Calculated properties

ordered Si0.5Ge0.5 [R-3m], -1% uniaxial strain along [11-20] by DFT (PBE) -> volume per atom 22.0 Å³/atom
Ge3Si5 [Cm] by GFN1-xTB (tight binding) -> volume per atom 22.9 Å³/atom
WTaC2 [Pmm2] by DFT (PBEsol) -> volume per atom 10.8 Å³/atom
ordered PbS0.9Se0.1 [C2/m], +1.5% uniaxial strain along [001] by r2SCAN meta-GGA -> volume per atom 27.1 Å³/atom
WSeTe [P63mc] by rev-vdW-DF2 -> volume per atom 22.9 Å³/atom
Nb2W2GeSi7 [Pm] by DFT (PBEsol) -> volume per atom 14.1 Å³/atom
ordered In0.75Ga0.25P [Amm2] by PET-MAD-S 1.6 (machine-learned potential) -> volume per atom 24.3 Å³/atom
CuPb2O2Br [R-3m] by MACE-MPA-0 (machine-learned potential) -> volume per atom 23.4 Å³/atom